1. iridium (Ir) in No. 225, vacancy-trapped boron, equilibrium vacancies, 1 bar B2H6 + 1 bar H2, compound formation excluded: r2SCAN+rVV10 on rescaled r2SCAN geometries (remark: not checked against measurements) base-10 logarithm of the solid solubility of boron at 100 °C in atoms per matrix atom -13.3, base-10 logarithm of the solid solubility of boron at 400 °C in atoms per matrix atom -4.7
2. rhodium silicide (RhSi) in No. 62, B_i, B2H6/H2 atmosphere at 1 bar per gas, in the absence of compound formation: PBEsol on rescaled r2SCAN geometries (remark: not checked against measurements) base-10 logarithm of the solid solubility of boron at 100 °C in atoms per matrix atom -11.8, base-10 logarithm of the solid solubility of boron at 400 °C in atoms per matrix atom -4.3